Within r²SCAN, Hf2ZnAl3 [R-3m] is found to have an enthalpy of formation of -0.51 eV per atom.

Within r²SCAN, BaAg2Sn2 [I4/mmm] is found to have an enthalpy of formation of -0.43 eV per atom.

Within r²SCAN+rVV10, Mg2In2Se5 [P-3m1] is found to have an enthalpy of formation of -1.03 eV per atom.

Within r²SCAN, Mg16Co15InGe16 [I-42m] is found to have an enthalpy of formation of -0.18 eV per atom.